Fe5In (Cmmm) by MACE-MPA-0 (machine-learned potential) (remark: without LO-TO splitting) → highest phonon wavenumber at q = 0 (without LO–TO splitting) 280 cm-1
AuSbO2 (R-3m) by MACE-MPA-0 (machine-learned potential) (remark: without LO-TO splitting) → highest phonon wavenumber at q = 0 (without LO–TO splitting) 451 cm-1
Sr3Sc2O7 (I4/mmm) by MACE-MPA-0 (machine-learned potential) (remark: without LO-TO splitting) → highest phonon wavenumber at q = 0 (without LO–TO splitting) 539 cm-1
Hg2Zn2S3Te (Cm) by Stillinger-Weber (force field) (remark: without LO-TO splitting) → highest phonon wavenumber at q = 0 (without LO–TO splitting) 423 cm-1
GdCr2Ge2 (I4/mmm) by HSE06 hybrid DFT (remark: without LO-TO splitting) → highest phonon wavenumber at q = 0 (without LO–TO splitting) 258 cm-1
Ba2ScSe4 (I4/mmm) by SevenNet-l3i5 (machine-learned potential) (remark: without LO-TO splitting) → highest phonon wavenumber at q = 0 (without LO–TO splitting) 263 cm-1
ordered Zn0.25Hg0.75S0.5Se0.5 (Fmm2) by PET-OMat-S (machine-learned potential) (remark: without LO-TO splitting) → highest phonon wavenumber at q = 0 (without LO–TO splitting) 264 cm-1
Pd3Al (P63/mmc) by HISS (remark: without LO-TO splitting) → highest phonon wavenumber at q = 0 (without LO–TO splitting) 240 cm-1
TaRuCoCu (Pmmm) by SOGGA (remark: without LO-TO splitting) → highest phonon wavenumber at q = 0 (without LO–TO splitting) 274 cm-1
C2N2S3 (Pnma), cell parameters taken from C2N2Se3 by rVV10 (remark: without LO-TO splitting) → highest phonon wavenumber at q = 0 (without LO–TO splitting) 2114 cm-1
RbLi2LaCl6 (R-3) by SevenNet-l3i5 (machine-learned potential) (remark: without LO-TO splitting) → highest phonon wavenumber at q = 0 (without LO–TO splitting) 274 cm-1
Mn2GeCl6 (C2/m) by rVV10 (remark: without LO-TO splitting) → highest phonon wavenumber at q = 0 (without LO–TO splitting) 239 cm-1
ZnCN2 (P6_3/mmc) by DFT-LDA (remark: without LO-TO splitting) → highest phonon wavenumber at q = 0 (without LO–TO splitting) 2268 cm-1
Sr2NaAuO4 (P4/mmm) by DFT (PBEsol) (remark: without LO-TO splitting) → highest phonon wavenumber at q = 0 (without LO–TO splitting) 652 cm-1
LiYCu4 (F-43m) by PET-MAD-S 1.6 (machine-learned potential) (remark: without LO-TO splitting) → highest phonon wavenumber at q = 0 (without LO–TO splitting) 327 cm-1
TiNi2Pd (P4/mmm) by DFT (PBEsol) (remark: without LO-TO splitting) → highest phonon wavenumber at q = 0 (without LO–TO splitting) 257 cm-1
ordered SnTe0.25S1.75 (P3m1) by r2SCAN+D3(BJ) (remark: without LO-TO splitting) → highest phonon wavenumber at q = 0 (without LO–TO splitting) 329 cm-1
hcp Mg by EAM (force field) (remark: without LO-TO splitting) → highest phonon wavenumber at q = 0 (without LO–TO splitting) 321 cm-1; vs experimental value: highest zone-centre phonon = 7.23 THz (hcp, 290 K, Γ3+ mode, from force-constant fit to measured phonon data)
Co3PdPt2 (Amm2) by PET-OMat-S (machine-learned potential) (remark: without LO-TO splitting) → highest phonon wavenumber at q = 0 (without LO–TO splitting) 225 cm-1
CaLaSe2 (P4/mmm) by PET-MAD-S 1.6 (machine-learned potential) (remark: without LO-TO splitting) → highest phonon wavenumber at q = 0 (without LO–TO splitting) 188 cm-1
Ba3Nb2HfO9 (P-3m1) by SevenNet-0 (machine-learned potential) (remark: without LO-TO splitting) → highest phonon wavenumber at q = 0 (without LO–TO splitting) 650 cm-1
Ti2ZrCo3 (P4/mmm) by DFT (PBEsol) (remark: without LO-TO splitting) → highest phonon wavenumber at q = 0 (without LO–TO splitting) 302 cm-1
Ti4HfSiN2 (P-6m2) by PET-OMat-S (machine-learned potential) (remark: without LO-TO splitting) → highest phonon wavenumber at q = 0 (without LO–TO splitting) 559 cm-1
Ca3CoO (Pm-3m) by HSE06 hybrid DFT (remark: doubtful; without LO-TO splitting) → highest phonon wavenumber at q = 0 (without LO–TO splitting) 283 cm-1